We ran DFT (PBEsol) on polar orthorhombic (Pca21) ZrO2 with Bi on 18.8% of the cation sites and compensating vacancies on 4.69% of the O sites (stress-free, one quasi-random Zr26Bi6O61 cell) (remark: not checked against measurements; a more distorted form of the stress-free polar phase is lower; uncertain, as one strain is very soft) and found that its K_VRH is 148 GPa and its shear modulus (Voigt–Reuss–Hill average) is 54 GPa.
When a free-standing (-101) film of 16 cation layers cut from monoclinic (P21/c) HfO2 (bare) is calculated with one-shot HSE06 on r²SCAN+rVV10 orbitals and geometries (remark: not checked against measurements; the k-mesh can miss a band edge), the average ionization potential of the two surfaces is 7.64 eV, the mean of the top- and bottom-surface EAs is 1.94 eV and the calculated bandgap energy (counting any surface states) is 5.7 eV.
When the reaction N-H* + MoOF4 → N-MoF4(OH)* on AlN(0001) surface terminated by NH2 on three quarters of the top Al and by NH3 on the remaining quarter (1.00 nm² cell, gas at 10 Pa) is calculated with transition-state theory on optB88-vdW//r²SCAN+rVV10 (remark: r2SCAN+rVV10 missed its lab check on sticking probabilities; a lower path may exist; includes a surface proton's move; other bonds change too; the polar slab has an unscreened field; with estimated vibrations), the log10 of the surface reaction rate constant relative to the adsorbed state, k in s⁻¹, T = 250 °C is 6.7.
When the initial uptake of (cyclopentadienyl)tris(dimethylamido)hafnium after the inhibitor 1,3-dimethylimidazol-2-ylidene (100 Pa; a layer with a one-molecule gap in each cell wherever it stays) on bare Ru(0001) versus amorphous HfO2 with 6.7 OH per nm² (precursor at 10 Pa) is calculated with transition-state theory on rev-vdW-DF2//r²SCAN+rVV10 (no better than guessing on published processes) (remark: this method missed its lab check on sticking probabilities; first steps on ideal surfaces, not a film's selectivity; one patch of a glass that a learned potential made; this approach missed its lab check on selectivity; uptake on Ru(0001) is rough), the log10(R_Ru(0001)/R_HfO2) for uptake at 150 °C is -16.9, the log10(R_Ru(0001)/R_HfO2) for uptake at 250 °C is -15.7 and the log10(R_Ru(0001)/R_HfO2) for uptake at 350 °C is -14.6.